{"formula": "SnHfS2Se2", "sg": "Pm, monoclinic", "case": "2D form, 1-layer slab", "xc": "hybrid DFT (HSE06)", "theoretical E_gap [eV]": 0.22}
{"formula": "HfN", "sg": "I4/mmm, tetragonal", "case": "neutral H_i, -1% biaxial (001) strain, 32-atom supercell, Hf-rich conditions", "xc": "DFT (PBEsol)", "E_form [eV]": 1.54}